Calculated properties

the zinc metavanadate(110) surface (space group Pbcn, No. 60) was studied in r2SCAN+rVV10, where its E_surf equals 0.96 J/m^2.
Within DFT-r2SCAN, the Y₃Ni₂Al₉(100) surface (space group Immm, No. 71) (NSP calculation) (remark: perhaps lowered by a distortion) is found to have an E_surf of 1.39 J/m^2.
Within DFT-r2SCAN, the (110) surface of MnSn2 (space group I4/mcm) is found to have an E_surf of 0.68 J/m^2.
the Ti₂Co₇(100) surface (space group Fmmm, No. 69) was studied in DFT-r2SCAN, where its E_surf equals 2.27 J/m^2.
the Fe₃AlSi₂(101̄0) surface (space group P3̄m1, No. 164) (NSP calculation) was studied in DFT-r2SCAN, where its E_surf equals 2.88 J/m^2.
Within DFT (LDA), the AlTa₁₁N₁₂(101̄0) surface (space group R32, No. 155) is found to have an E_surf of 3.02 J/m^2.
Within DFT-r2SCAN, the cadmium metagermanate(110) surface (space group C2/c, No. 15) is found to have an E_surf of 0.76 J/m^2.
Within DFT-r2SCAN, the pyrochlore bismuth pyrotitanate(411) surface (remark: perhaps lowered by a distortion) is found to have an E_surf of 0.99 J/m^2.
the Nd₆DySe₈(100) surface (space group Fm3̄m, No. 225) was studied in r2SCAN+rVV10, where its E_surf equals 0.70 J/m^2.
Within DFT-r2SCAN, the (21-31) surface of ThFeCo4 (space group P-6m2) is found to have an E_surf of 1.97 J/m^2.
Within r2SCAN+rVV10, the TaNi₂Te₃(101̄) surface (space group P2₁/m, No. 11) (NSP calculation) is found to have an E_surf of 0.19 J/m^2.
the Zr₂InN(101̄0) surface (space group P6₃/mmc, No. 194) was studied in r2SCAN+rVV10, where its E_surf equals 1.71 J/m^2.